Simulation summary

compound & space group & case & method & remark & result \\
\hline
MgGeP2O8 & C2/m & neutral Ge vacancy, 48-atom cell, from the pure elements & r2SCAN+D3(BJ) & - & E$_f$ 11.6 eV \\
ordered Cd$_{0.75}$Zn$_{0.25}$S & Cc, monoclinic & neutral vacancy on the Cd sublattice (VCd) (site 3 of 3), 32-atom cell & GGA-PBEsol & doubtful: the moment doesn't fit the electron count, so bands are partly filled on this k-mesh & cell spin magnetic moment 0.972 Bohr magnetons; maximum atom-resolved spin moment 0.210 Bohr magnetons \\
ordered Ge$_{0.9375}$Si$_{0.0625}$ & Fmm2, orthorhombic & neutral vacancy on the Ge sublattice (VGe) (site 3 of 5), 32-atom cell, Ge-rich & HSE06 & doubtful: it includes the strain energy of another functional's geometry & E$_f$ 3.4 eV \\
Pb$_3$S$_2$Te & C2/c, monoclinic & (010) surface, 13.0 Å film & MACE-MPA-0 (machine-learned potential) & - & E$_{surf}$ 0.1 J/m2 \\
NiPd$_7$Cu$_2$Ag$_2$ & P1, triclinic & - & MACE-MPA-0 (machine-learned potential) & - & polycrystalline shear wave velocity 2.004 km/s; Θ$_D$ (elastic) 272.2 K \\
NbCoB$_2$ & Pnma, orthorhombic & (010) surface, 7.9 Å film & GGA-PBEsol & - & work function φ 4.6 eV \\
ZrPtSe$_2$Te$_2$ & Cm, monoclinic & 2D slab, 1 layer & HSEsol & - & calculated lowest direct band-gap energy E$_{dir}$ 1.138 eV \\
Cr$_3$Mo$_3$Ge$_2$ & R32, rhombohedral & - & SevenNet-l3i5 (machine-learned potential) & - & G$_{Hill}$ 71.12 GPa; isotropic Young's modulus in the Voigt–Reuss–Hill (VRH) scheme 193.2 GPa; highest Γ-point phonon frequency of the simulation cell 301.5 cm^-1; Cr$_3$Ge–Mo$_3$Ge mixing energy (Pm-3n endmembers as reference) 48 meV per atom; Poisson's ratio (Voigt–Reuss–Hill average) 0.358; longitudinal wave velocity of the polycrystalline aggregate 6.007 km/s \\
Ag$_3$TaSe$_2$Te$_2$ & Cmm2, orthorhombic & P atom occupying a Te lattice site (PTe), 1 in 8 & r²SCAN & - & unit-cell edge length a 8.661 Å; b-axis length 9.151 Å; unit-cell parameter c 6.301 Å; avg. dopant–NN distance (4 neighbors) 2.433 Å; ΔV/V (per-atom volumes) -1.618 % \\
Sr2Au3AgAl4 & C222 & Zn substituting for Al (site 3 of 3), 1 in 12 & r2SCAN+SOC & doubtful: it includes the strain energy of another functional's geometry & energy of substitution 0.3 eV \\
C15 ZrCo$_2$ & - & Y atom occupying a Zr lattice site (YZr), 1 in 8 & HSE06 & - & density of states within about 0.4 eV of the Fermi energy 0.798 states/eV per atom \\
Rb3KZn2Ge2 & Pm & Cs substituting for Rb (site 3 of 3), 1 in 12 & HSE06 & doubtful: it includes the strain energy of another functional's geometry & energy of substitution 0.0 eV \\